CCO adsorbed on Mo(110) precovered with 10.7 O per nm², 1.12 nm² cell by rev-vdW-DF2 (remark: the layer has a lower arrangement that the search missed) -> shortest bond from adsorbate C to surface Mo 2.15 Å, C-C bond length within the adsorbate 1.33 Å, C-O bond length within the adsorbate 1.16 Å